{"compound": "NbW2C2N", "space_group": "Amm2", "method": "PET-OMat-S (machine-learned potential)", "shear modulus (Hill average) [GPa]": 244.7, "Young's modulus (Hill average) [GPa]": 596.9, "Poisson's ratio (Hill average)": 0.220, "longitudinal speed of sound in a polycrystal [km/s]": 7.299, "transverse speed of sound in a polycrystal [km/s]": 4.374, "elastic Debye temperature [K]": 652.0}
{"compound": "SrLuAuS3", "space_group": "Cmcm", "method": "MACE-MPA-0 (machine-learned potential)", "shear modulus (Hill average) [GPa]": 24.98, "Young's modulus (Hill average) [GPa]": 65.07, "Poisson's ratio (Hill average)": 0.303, "longitudinal speed of sound in a polycrystal [km/s]": 3.575, "transverse speed of sound in a polycrystal [km/s]": 1.902, "elastic Debye temperature [K]": 224.8}
{"compound": "Li2PbS3", "space_group": "Imm2", "method": "PET-MAD-S 1.6 (machine-learned potential)", "shear modulus (Hill average) [GPa]": 15.25, "Young's modulus (Hill average) [GPa]": 39.44, "Poisson's ratio (Hill average)": 0.293, "longitudinal speed of sound in a polycrystal [km/s]": 3.708, "transverse speed of sound in a polycrystal [km/s]": 2.007, "elastic Debye temperature [K]": 233.8}
{"compound": "HgIn4Sb4Se", "space_group": "R3m", "method": "PET-OMat-S (machine-learned potential)", "shear modulus (Hill average) [GPa]": 16.42, "Young's modulus (Hill average) [GPa]": 43.21, "elastic constant C11 [GPa]": 64.99, "elastic constant C12 [GPa]": 28.08, "elastic constant C13 [GPa]": 23.58, "elastic constant C33 [GPa]": 72.07}
{"compound": "CaLa2ZrO6", "space_group": "R3", "method": "MACE-MPA-0+D3(BJ) (machine-learned potential)", "shear modulus (Hill average) [GPa]": 52.49, "Young's modulus (Hill average) [GPa]": 135.9, "elastic constant C11 [GPa]": 220.8, "elastic constant C12 [GPa]": 109.8, "elastic constant C13 [GPa]": 64.68, "elastic constant C33 [GPa]": 129.0}
{"compound": "ordered AlP0.25As0.75", "space_group": "R3m", "method": "PET-OMAD-S (machine-learned potential)", "shear modulus (Hill average) [GPa]": 36.94, "Young's modulus (Hill average) [GPa]": 94.42, "elastic constant C11 [GPa]": 128.3, "elastic constant C12 [GPa]": 46.94, "elastic constant C13 [GPa]": 37.85, "elastic constant C33 [GPa]": 136.5}
{"compound": "GaAl2SbAs2", "space_group": "Imm2", "method": "r2SCAN meta-GGA", "shear modulus (Hill average) [GPa]": 41.29, "Young's modulus (Hill average) [GPa]": 103.0, "Poisson's ratio (Hill average)": 0.247, "Vickers hardness (empirical estimate) [GPa]": 6.235, "longitudinal speed of sound in a polycrystal [km/s]": 5.280}
{"compound": "Au2Al2Se3Te", "space_group": "C2", "method": "SevenNet-0+D3(BJ) (machine-learned potential)", "remark": "doubtful: it relaxed to a cell whose proportions differ from the given one's by over 8%", "shear modulus (Hill average) [GPa]": 12.99, "Young's modulus (Hill average) [GPa]": 35.99, "Poisson's ratio (Hill average)": 0.385, "longitudinal speed of sound in a polycrystal [km/s]": 3.147, "transverse speed of sound in a polycrystal [km/s]": 1.360, "elastic Debye temperature [K]": 158.6}
{"compound": "LaInSe2", "space_group": "R3m", "method": "PET-OMat-S (machine-learned potential)", "shear modulus (Hill average) [GPa]": 13.02, "Young's modulus (Hill average) [GPa]": 34.26, "elastic constant C11 [GPa]": 54.52, "elastic constant C12 [GPa]": 22.39, "elastic constant C13 [GPa]": 20.54, "elastic constant C33 [GPa]": 44.04}
{"compound": "ReFe4", "space_group": "I4/mmm", "method": "PET-OMat-S (machine-learned potential)", "shear modulus (Hill average) [GPa]": 94.38, "Young's modulus (Hill average) [GPa]": 244.3, "elastic constant C11 [GPa]": 281.1, "elastic constant C12 [GPa]": 151.1, "elastic constant C13 [GPa]": 163.9, "elastic constant C33 [GPa]": 260.6}
{"compound": "K3Ag3Sb2", "space_group": "R-3m", "method": "PET-OMat-S+D3(BJ) (machine-learned potential)", "shear modulus (Hill average) [GPa]": 9.81, "Young's modulus (Hill average) [GPa]": 25.81, "elastic constant C11 [GPa]": 40.06, "elastic constant C12 [GPa]": 13.55, "elastic constant C13 [GPa]": 15.08, "elastic constant C33 [GPa]": 42.52}
{"compound": "Sc2AlN3", "space_group": "P-3m1", "method": "rev-vdW-DF2", "shear modulus (Hill average) [GPa]": 152.0, "Young's modulus (Hill average) [GPa]": 369.0, "elastic constant C11 [GPa]": 434.9, "elastic constant C12 [GPa]": 117.6, "elastic constant C13 [GPa]": 88.22}
{"compound": "Gd2MnFe2", "space_group": "Immm", "method": "MACE-MPA-0 (machine-learned potential)", "remark": "doubtful: it relaxed to a cell whose proportions differ from the given one's by over 8%", "shear modulus (Hill average) [GPa]": 25.11, "Young's modulus (Hill average) [GPa]": 66.86, "Poisson's ratio (Hill average)": 0.331, "longitudinal speed of sound in a polycrystal [km/s]": 3.406, "transverse speed of sound in a polycrystal [km/s]": 1.711, "elastic Debye temperature [K]": 215.5}
{"compound": "K3H2Br", "space_group": "P-3m1", "method": "PBEsol+D3(BJ)-ATM", "shear modulus (Hill average) [GPa]": 10.25, "Young's modulus (Hill average) [GPa]": 25.28, "elastic constant C11 [GPa]": 27.67, "elastic constant C12 [GPa]": 9.27, "elastic constant C13 [GPa]": 10.71}
{"compound": "Mg5CdHfO8", "space_group": "Immm", "method": "MACE-MPA-0 (machine-learned potential)", "shear modulus (Hill average) [GPa]": 69.73, "Young's modulus (Hill average) [GPa]": 175.6, "highest zone-centre vibration of the computed cell [cm⁻¹]": 645.1, "energy of mixing from Mg6HfO8 and Cd6HfO8 in the Fm-3m structure [meV/atom]": 23.67, "Poisson's ratio (Hill average)": 0.259, "longitudinal speed of sound in a polycrystal [km/s]": 6.403}
{"compound": "Zn2GeSiSb3P", "space_group": "P1", "method": "PET-OMAD-S (machine-learned potential)", "shear modulus (Hill average) [GPa]": 29.85, "Young's modulus (Hill average) [GPa]": 76.46, "Poisson's ratio (Hill average)": 0.281, "longitudinal speed of sound in a polycrystal [km/s]": 4.347, "transverse speed of sound in a polycrystal [km/s]": 2.401, "elastic Debye temperature [K]": 271.8}
{"compound": "MoW2N3", "space_group": "Cm", "method": "PET-MAD-S 1.6 (machine-learned potential)", "shear modulus (Hill average) [GPa]": 124.2, "Young's modulus (Hill average) [GPa]": 330.1, "Poisson's ratio (Hill average)": 0.329, "longitudinal speed of sound in a polycrystal [km/s]": 5.930, "transverse speed of sound in a polycrystal [km/s]": 2.996, "elastic Debye temperature [K]": 462.4}
{"compound": "Ba2RhTaO6", "space_group": "Fm-3m", "method": "PET-MAD-S 1.6 (machine-learned potential)", "shear modulus (Hill average) [GPa]": 101.8, "Young's modulus (Hill average) [GPa]": 253.8, "elastic constant C11 [GPa]": 343.7, "elastic constant C12 [GPa]": 78.57, "elastic constant C44 [GPa]": 85.20, "Poisson's ratio (Hill average)": 0.247}
{"compound": "Ga4P3N", "space_group": "Cm", "method": "PET-OMAD-S (machine-learned potential)", "shear modulus (Hill average) [GPa]": 51.47, "Young's modulus (Hill average) [GPa]": 130.1, "highest zone-centre vibration of the computed cell [cm⁻¹]": 503.4, "energy of mixing from GaN and GaP in the P63mc structure [meV/atom]": 153.6, "Poisson's ratio (Hill average)": 0.264, "Vickers hardness (empirical estimate) [GPa]": 7.772}
{"compound": "KGeBi", "space_group": "R3m", "method": "PET-OMat-S (machine-learned potential)", "shear modulus (Hill average) [GPa]": 12.16, "Young's modulus (Hill average) [GPa]": 30.57, "elastic constant C11 [GPa]": 42.53, "elastic constant C12 [GPa]": 14.85, "elastic constant C13 [GPa]": 10.39, "elastic constant C33 [GPa]": 34.23}
{"compound": "RbKSe", "space_group": "F-43m", "method": "PET-OMat-S (machine-learned potential)", "shear modulus (Hill average) [GPa]": 6.64, "Young's modulus (Hill average) [GPa]": 17.26, "elastic constant C11 [GPa]": 25.43, "elastic constant C12 [GPa]": 8.84, "elastic constant C44 [GPa]": 5.72, "Poisson's ratio (Hill average)": 0.300}
{"compound": "SnPtS4", "space_group": "P-3m1", "method": "PET-OMat-S+D3(BJ) (machine-learned potential)", "shear modulus (Hill average) [GPa]": 29.60, "Young's modulus (Hill average) [GPa]": 72.73, "elastic constant C11 [GPa]": 159.0, "elastic constant C12 [GPa]": 47.29, "elastic constant C13 [GPa]": 24.03, "elastic constant C33 [GPa]": 29.89}
{"compound": "CsSrInI6", "space_group": "P312", "method": "PET-MAD-S 1.6 (machine-learned potential)", "shear modulus (Hill average) [GPa]": 2.43, "Young's modulus (Hill average) [GPa]": 6.67, "elastic constant C11 [GPa]": 15.40, "elastic constant C12 [GPa]": 10.05, "elastic constant C13 [GPa]": 7.12, "elastic constant C33 [GPa]": 7.60}
{"compound": "Hg3Zn2STe4", "space_group": "Cm", "method": "Stillinger-Weber (force field)", "shear modulus (Hill average) [GPa]": 17.13, "Young's modulus (Hill average) [GPa]": 46.14, "Poisson's ratio (Hill average)": 0.347, "longitudinal speed of sound in a polycrystal [km/s]": 3.197, "transverse speed of sound in a polycrystal [km/s]": 1.546, "elastic Debye temperature [K]": 167.3}